With LDA, we obtain for fcc titanium a density of states within about 0.2 eV of the Fermi level of 1.585 states/eV per atom and a mean Fermi velocity of 3.773 10⁵ m/s.
Calculations on RhPt$_{2}$Ni in P3m1 with PBE yield a density of states within about 0.2 eV of the Fermi level of 1.687 states/eV per atom, a mean Fermi velocity of 2.874 10⁵ m/s, a spin polarisation near the Fermi level of -30.79 %, a largest spin moment on one atom of 0.893 μB, a Drude plasma energy (mean over directions) of 6.418 eV and a Drude plasma energy (in the basal plane) of 6.910 eV.
Calculations on Fe$_{2}$PtPd in P4/mmm (under biaxial strain of -2% in the (100) plane) with PBEsol yield a density of states within about 0.2 eV of the Fermi level of 0.624 states/eV per atom, a mean Fermi velocity of 4.233 10⁵ m/s, a spin polarisation near the Fermi level of -51.48 %, a largest spin moment on one atom of 2.901 μB, an energy relative to the unstrained cell of 11.16 meV/atom and a mean in-plane stress, positive in tension of -6.548 GPa.
With AM05, we obtain for HfTa2Nb2C5 in R3m a density of states within about 0.2 eV of the Fermi level of 0.287 states/eV per atom.
With PW91, we obtain for LuGa$_{3}$ in Pm$\bar{3}$m a density of states within about 0.2 eV of the Fermi level of 0.378 states/eV per atom and a mean Fermi velocity of 8.049 10⁵ m/s.
Calculations on purple plague (Al$_{2}$Au) with BLYP yield a density of states within about 0.2 eV of the Fermi level of 0.315 states/eV per atom and a mean Fermi velocity of 11.09 10⁵ m/s.
With r²SCAN, we obtain for MnFePtNi in P4mm (remark: doubtful) a density of states within about 0.2 eV of the Fermi level of 0.664 states/eV per atom.
With WC, we obtain for rock salt scandium(III) nitride (ε_[110] = -2.4%, uniaxial) a density of states within about 0.2 eV of the Fermi level of 0.031 states/eV per atom.
Calculations on WMoN2 in P-6m2 with PBE yield a density of states within about 0.2 eV of the Fermi level of 0.444 states/eV per atom.
Calculations on YHg in Pm$\bar{3}$m with r²SCAN yield a density of states within about 0.2 eV of the Fermi level of 0.762 states/eV per atom and a mean Fermi velocity of 4.829 10⁵ m/s.
With RPBE, we obtain for rock-salt GaAs in Fm-3m a density of states within about 0.2 eV of the Fermi level of 0.595 states/eV per atom and a mean Fermi velocity of 9.015 10⁵ m/s.
With LDA, we obtain for SiH4 in Cmcm a density of states within about 0.2 eV of the Fermi level of 0.122 states/eV per atom.